DFT results

reaction Ir(C2H4)2(acac)* → Ir(C2H4)2* + acac* on Ir(111) precovered with 5.0 C2H5 per nm², 1.61 nm² cell, acac: acetylacetonate / RPBE//rev-vdW-DF2 (remark: the barrier may be too high, as the path starts above the reactants' lowest state; DFT didn't follow the whole path) / TS energy vs. gas-phase reactant 5.67 eV
reaction Ru(MeCp)2* → Ru(cyclo[C(CH2)CHCHCHCH])(MeCp)* + H* on Ru(0001) precovered with 7.5 NH per nm², cell cross-section 1.59 nm^2 / optB88-vdW//rev-vdW-DF2 (remark: the same calculation in rev-vdW-DF2 missed its lab check on clean surfaces' barriers; the layer has a lower arrangement that the search missed; any barrier to entering the layer is left out) / TS energy vs. gas-phase reactant 0.14 eV
the reaction Mo((CH3)3CN)2Cl2* → Mo((CH3)3CN)2Cl* + Cl* on Mo(110) precovered with 11.4 O per nm², 1.75 nm² cell / optB88-vdW//rev-vdW-DF2 (remark: the same calculation in rev-vdW-DF2 missed its lab check on clean surfaces' barriers; the layer has a lower arrangement that the search missed; the barrier may be too high, as the path starts above the reactants' lowest state; the layer rearranges into a higher form than its reference, and a lower one may exist) / TS energy vs. gas-phase reactant -1.30 eV
reaction Rh(C2H4)2(acac)* → Rh(CH3C(O)CHC(CH2)O)(C2H4)2* + H* on Rh(111) precovered with 6.4 CH3 per nm², 1.57 nm² cell, acac: acetylacetonate / rev-vdW-DF2 (remark: this method missed its lab check on clean surfaces' barriers; the barrier may be too high, as the path starts above the reactants' lowest state; any barrier to entering the layer is left out) / TS energy vs. gas-phase reactant 0.11 eV